Crystal & Symmetry & Case & Theory & Remark & Substitution energy [eV] \\
\hline
SnGeSi10 & P3m1 & As substituting for Si (site 9 of 10), 1 in 40 & rev-vdW-DF2 & doubtful: it includes the strain energy of another functional's geometry & 0.62 \\